Simulation summary

GeSiN2O [P1] (P1 order with 62% unlike pairs) was studied in SevenNet-0 (machine-learned potential), where its ΔE vs. Cm order equals -4.779 meV per atom. Within PBEsol, lead zirconate titanate 50/50 (Pb2ZrTiO6) [P4/mmm] is found to have a unit cell dimension a of 5.685 Å, a lattice constant c of 4.060 Å, a D_calc of 8.220 g/cm3 and a mean nearest-neighbour distance of 2.149 Å. Within r2SCAN, Cr3MoO12 [P4mm] is found to have a ΔE_f of -1.59 eV atom⁻¹. K3Cl2I [P-6m2] was studied in PBE (remark: doubtful: it includes the strain energy of another functional's geometry), where its ΔE_f equals -1.78 eV atom⁻¹.